Simulation summary

| Compound | Space group | Functional | Result |
|---|---|---|---|
| murchisite (Cr5S6) | - | r²SCAN | absorption cross section per particle volume (C_abs/V) for a small sphere immersed in water, 400 to 700 nm 13 μm²/μm³; absorption cross section per particle volume (C_abs/V) for a small sphere immersed in water, 700 to 1350 nm 9.9 μm²/μm³ |
| Ni3PtGa3Al | R3 | r²SCAN | density of states at the Fermi energy including spin-orbit interaction 0.28 per eV per atom |
| C6H15Cl3N3Sc | P2_1/m | r2SCAN+rVV10 | ∂Eg/∂p -139 meV/GPa; computed band gap volume deformation potential 1.36 eV; computed derivative of the smallest direct gap with respect to ln V 1.48 eV; bulk modulus under hydrostatic loading 9.8 GPa |
| BaNd2CuO5 | P4/mbm | r2SCAN shifted to the HSE06 gap | n∞ 2.09; optical dielectric constant 4.35; refractive index n (λ = 589 nm) 2.14; long-wavelength birefringence 0.019; birefringence Δn at 589 nm 0.032; Abbe number (νd) 28 |
| Sc2ZrRh5Si2 | P4/mbm | r²SCAN | modulus of the zirconium nuclear quadrupole coupling e²Qq/h 5.41 MHz; position of the highest-frequency peak in the zirconium NQR spectrum 1.62 MHz; EFG Vzz (Si) -1.68 ×10²¹ V/m²; (Vxx − Vyy)/Vzz at the Si site 0.14 |
| Sc4C3 | I-43d | r²SCAN | electron DOS effective mass 0.95 m0; effective density of states for electrons at T = 300 K 2.3e+19 per cm³; gap to the next-higher conduction band 0.00 eV; mh* 0.21 m0; hole DOS effective mass 0.49 m0; Nv at 300 K 8.5e+18 per cm³ |
| CrSn(PO4)2 | P2_1/m | HSE06 | size of the largest magnetic moment inside any chromium atomic sphere 3.11 μ_B |
| ScTaAl | P4/nmm | r²SCAN | distance between the nearest tantalum and aluminum atoms 2.81 Å; distance between the nearest scandium and aluminum atoms 2.88 Å |